Calculated properties

r2SCANh run on Ga16Ge8OS7 (P1), NSP calculation finished: formation energy from the elements = -0.4 eV atom⁻¹
r2SCAN run on BaPdTl3 (I4mm) finished: formation energy from the elements = -0.4 eV atom⁻¹
r2SCAN+rVV10 run on ZrTaN (P4/nmm) finished: formation energy from the elements = -1.3 eV atom⁻¹
PBE0 run on Mg3Al4Mo(HPO4)4(PO4)4·8H2O (P1) finished: formation energy from the elements = -2.0 eV atom⁻¹
r2SCAN run on Ga9Ru2Tm3 (Immm) finished: formation energy from the elements = -0.6 eV atom⁻¹
r2SCAN run on orthorhombic nickel monogermanide finished: formation energy from the elements = -0.3 eV atom⁻¹
r2SCAN+rVV10 run on Hg8MoAs7P8 (P1) finished: formation energy from the elements = 0.1 eV atom⁻¹
r2SCAN+rVV10 run on InBi3Se6 (R3m) finished: formation energy from the elements = -0.5 eV atom⁻¹
r2SCAN+rVV10 run on Al2CuAsSe2 (I-4m2) finished: formation energy from the elements = -0.7 eV atom⁻¹
r2SCAN run on Ni3CoSi8 (Pm-3m) finished: formation energy from the elements = -0.4 eV atom⁻¹
r2SCANh run on Ag8Al7BO16 (P1) finished: formation energy from the elements = -2.1 eV atom⁻¹
r2SCAN+U run on yttrium chromate(V) (I41/amd) finished: formation energy from the elements = -2.8 eV atom⁻¹